With r²SCAN, we obtain for an O atom (bonded to 2 In and 1 Ga; to 2 In and 2 Ga without the defect; 2.53 Å from the defect) at an O vacancy holding one H (charge -1; as H on metal; the missing O was bonded to 3 Ga; nearest metals Ga at 1.9 Å, Ga at 2.4 Å, Ga at 2.5 Å, Ga at 2.7 Å and Zn at 3.4 Å) in amorphous InGaZnO4 quenched at 3 K/ps (remark: such values missed their lab check; a learned potential made the glass; it may ionize in a larger cell; metals trap two of the electrons, and in HSE06 such forms are almost never as stable as charge +1) a ¹⁷O NMR quadrupolar coupling parameter C_Q of 4.07 MHz and an asymmetry parameter η of the electric field gradient tensor of 0.41.